Computed values

In-Ga-Zn oxide (amorphous, 3:2:1 metal atomic ratio), In atom (bonded to 6 O; 3.75 Å from the defect) at an O vacancy (charge 0; the missing O was bonded to 1 In, 1 Ga and 1 Zn; nearest metals Zn at 1.6 Å, Ga at 1.6 Å, In at 2.2 Å, Ga at 3.2 Å and Ga at 3.7 Å)
functional: LAK on r2SCAN geometries
remark: such values missed their lab check, which had only other elements; a learned potential made the glass
C_Q(¹¹⁵In): 241 MHz

a C vacancy with added 4 H near the interface of nitrided SiO2 on the polar faces of 4H-SiC, 3.8 Å into the 4H-SiC from interface 1, the Si face, (0001), of 4H-SiC against nitrided SiO2
functional: DFT-HSE06
remark: one site in one model; a metastable level; this method missed its lab check
+2/+1 trap level above the valence band edge of 4H-SiC: 1.55 eV

a-Ru60W15C25, from a melt-quench simulation
functional: DFT-PBEsol
remark: some light atoms bonded to each other; a learned potential made the glass
typical spacing between each tungsten atom and the closest other tungsten atom: 2.82 Å
typical distance from W to its nearest C neighbor: 2.11 Å
typical distance from W to its nearest Ru neighbor: 2.57 Å
typical spacing between each carbon atom and the closest other carbon atom: 2.93 Å
typical distance from C to its nearest Ru neighbor: 2.00 Å
typical spacing between each ruthenium atom and the closest other ruthenium atom: 2.60 Å

ZrSi2 in Cmcm, free-standing 0.73 nm thick (001) film, 4 atomic layers
functional: RPBE on rescaled r2SCAN geometries
Fermi-level DOS per atom: 0.413 states/(eV atom)

GaAs, Ti_i, charge +2, spin 1, about C3v symmetry, nucleus: Ti with 4 Ga at 2.66 to 2.71 Å and 6 As at 2.79 to 2.87 Å, part of the defect and with the most spin
functional: DFT-HSE06
remark: transition-metal guests' couplings missed their lab check; much of the isotropic part may be the PAW potential's error; the orbital term is left out, and may be large
⁴⁷Ti principal hyperfine coupling constant (smallest in magnitude): 22.2 MHz
intermediate-magnitude principal value of the ⁴⁷Ti hyperfine tensor: 22.2 MHz
principal titanium-47 hyperfine parameter of greatest magnitude: 33.6 MHz
core-polarization contribution to the ⁴⁷Ti isotropic hyperfine coupling: 43.7 MHz

α-cristobalite SiO2(101) with 4.9 single silanols per nm², reaction O-Ge(OEt)3* + NH3 → O-Ge(NH2)(OEt)2* + EtOH (co-reactant's ligand exchange; following O-H* + Ge(OEt)4 → O-Ge(OEt)3* + EtOH; the grafted Ge is bonded to one O of the surface), 1.63 nm² cell
functional: transition-state theory on rev-vdW-DF2//r2SCAN+rVV10
remark: r2SCAN+rVV10 missed its lab check on barriers; a higher saddle may lie on the way; the products lie above the transition state
log10 surface reaction rate constant (s⁻¹, from the adsorbed state, 300 °C): 5.1
log10 surface reaction rate constant (s⁻¹, from the adsorbed state, 400 °C): 6.0

gaseous SeBr4, name: selenium tetrabromide
functional: binary-encounter-Bethe (BEB) theory on G0W0 levels//ωB97X-D3(BJ)
remark: not checked against measurements
electron-impact total ionization cross section (TICS) at 70 eV: 21.7 Å²
electron-impact total ionization cross section (TICS) at 100 eV: 20.1 Å²
electron-impact total ionization cross section (TICS) at 200 eV: 14.8 Å²
electron-impact total ionization cross section (TICS) at 500 eV: 8.20 Å²
electron-impact total ionization cross section (TICS) at 1000 eV: 4.85 Å²

O-substituted NbN(100) (2.6 N per nm² replaced, starting from the bare surface), removal of one surface atom as NbO2(g), 0.78 nm² surface cell
functional: r2SCAN+rVV10
remark: not checked against measurements; a rebuilt layer, which a real surface needn't reach; an upper bound
E_rem, lowest value among the sites found, any ligands sourced from the surface: 8.02 eV

MgO, V_Mg–Sc_Mg, charge +1, spin 1, about C2v symmetry, nucleus: Mg with 6 O at 2.00 to 2.23 Å, 2.23 Å from the atom with the most spin, mean of 2 alike
functional: r2SCAN on HSE06 geometries
remark: HSE06, which gave the structure, may spread the hole too far
CQ(²⁵Mg): 3.72 MHz
∫(ρ↑ − ρ↓) dV over the atom's Voronoi cell: 0.005 electrons

rhombohedral LaAlO3, Ti_Al, ground-state structure at each charge state q
functional: DD-r2SCAN
remark: rough, as the host's stress is far from linear; not checked against measurements
V_rel (q = 0): 9.1 Å³

a CuInP2S6-type monolayer of CuInP2Se6, at -1% biaxial strain, in a form with the mobile ion in the middle plane, moved towards the other metal, on the polar form's lattice
functional: DFT-PBEsol
remark: not checked against measurements
ΔE relative to the polar state: 35.3 meV per 10-atom cell

S adatom on the stepped Mo(321) surface, S at its most stable site, 1.8 atoms/nm²
functional: r2SCAN+rVV10 on rescaled rev-vdW-DF2 geometries
remark: the same calculation in rev-vdW-DF2 missed its lab check on pure metals
ΔE_ads for H2S(g) + * → S* + H2(g) (negative if exothermic): -3.06 eV